## Zn2LaSb (P4/mmm, no. 123)
MACE-MPA-0 (machine-learned potential) results
G_H: 25.33 GPa
Young's modulus (Voigt–Reuss–Hill average): 64.75 GPa
elastic stiffness constant C11: 90.26 GPa
elastic stiffness constant C12: 56.49 GPa
elastic stiffness constant C13: 28.40 GPa
elastic stiffness constant C33: 56.51 GPa

## SrIn2P2 (R-3m)
PBEsol results
G_H: 35.28 GPa
Young's modulus (Voigt–Reuss–Hill average): 87.50 GPa
elastic stiffness constant C11: 111.0 GPa
elastic stiffness constant C12: 25.89 GPa
elastic stiffness constant C13: 32.00 GPa

## InB3N4 (P-43m)
PBEsol results
G_H: 151.0 GPa
Young's modulus (Voigt–Reuss–Hill average): 383.5 GPa
highest Γ-point phonon frequency of the simulation cell: 991.7 cm-1
excess enthalpy over a mechanical mixture of F-43m BN and F-43m InN: 700.7 meV per atom
Poisson's ratio (Voigt–Reuss–Hill average): 0.270
estimated Vickers hardness (empirical correlation): 22.80 GPa

## In2CuAgSeS3 (P1, no. 1)
MACE-MPA-0 (machine-learned potential) results
G_H: 16.55 GPa
Young's modulus (Voigt–Reuss–Hill average): 45.00 GPa
highest Γ-point phonon frequency of the simulation cell: 290.1 cm-1
excess enthalpy over a mechanical mixture of I-4 AgCuIn2Se4 and I-4 AgCuIn2S4: 1.594 meV per atom
Poisson's ratio (Voigt–Reuss–Hill average): 0.359
polycrystalline longitudinal elastic wave velocity v_l: 3.923 km/s